Calculated properties

According to HISS, CO$_2$ [#60] (under an applied pressure of 2 GPa) has a computed smallest direct gap of 9.506 eV.

According to r2SCAN meta-GGA, VTi$_2$ScO$_6$ [#146] (ordered R3 structure with 25% unlike-atom pairs) has a largest spin moment on one atom of 2.373 μB and an energy relative to the R3 order with 100% unlike pairs of -13.79 meV/atom.

According to BEEF-vdW, Au6ZnGa [Cmmm] (+1.5% shear strain between [010] and [100]) has a computed band gap of 0.00 eV.

According to DFT (PBEsol), Sr6CSeCl6 [P4/mmm] has a formation energy of -1.84 eV per atom.

According to DFT (PBEsol), Pb2Sn2MgTe5 [R3m] (remark: doubtful: the gap is so narrow that the bands may be inverted) has a hole mass (harmonic mean over directions) of 0.090 m_e.

According to MACE-MPA-0+D3(BJ) (machine-learned potential), Hf2Zr2S7Se [P3m1] (+1% uniaxial strain along [0001]) has an energy relative to the unstrained cell of 0.296 meV/atom and a uniaxial stress, positive in tension of 0.406 GPa.

According to SevenNet-l3i5+D3(BJ) (machine-learned potential), Al$_2$YScO$_6$ [#164] has a formation energy of -3.31 eV per atom.

At the mBEEF level, CoLaGe [#129] shows a density of states within about 0.2 eV of the Fermi level of 0.607 states/eV per atom, a spin polarisation near the Fermi level of -4.01 % and a largest spin moment on one atom of 0.708 μB.

According to r2SCAN meta-GGA, RuCu2O2F4 [C2/m] has an electron effective mass of 1.52 electron masses.

According to MACE-MPA-0 (machine-learned potential), Rh$_2$LaO$_6$ [#162] has a volume of 13.7 Å³ per atom.

At the HSE12s level, Ga$_2$Mn$_5$Ge [#119] ((001) in-plane biaxial strain of +1%) (remark: not the ground state) shows a magnetic moment of 0.00 μB per atom.

At the r2SCAN meta-GGA level, HfNb9 [P4/mmm] shows a volume of 18.4 Å³ per atom.

At the WC level, kyanite (Al$_2$SiO$_5$) (-2.4% strain along the [100] axis, no transverse cell relaxation) shows a computed smallest direct gap of 6.019 eV. Experiment gives unstrained Al2SiO5 (kyanite, P-1) a band gap of 9.4 eV (300 K, normal-incidence specular reflectance).

At the CAM-B3LYP level, ZnAg$_2$GeSSe$_3$ [#8] shows a computed band gap of 3.48 eV.

According to vdW-DF-C09, Rb2PdH6 [Fm-3m] (+0.5% biaxial strain in the (001) plane) has a computed band gap of 3.78 eV.

At the MACE-MPA-0 (machine-learned potential) level, AlNi$_2$B$_2$ [#65] shows a bulk modulus of 190 GPa.